La₂Rh₃PtGa₄ (P-4m2) by r2SCAN meta-GGA => nearest neighbours (Rh–Ga) 2.51 Å, nearest neighbours (Pt–Ga) 2.52 Å, nearest neighbours (La–Ga) 3.27 Å
SrCd₃Br₈ (R-3m) by r2SCAN+rVV10 => electron mass (in the ab plane) 0.32 m_e, electron mass (along c) 0.35 m_e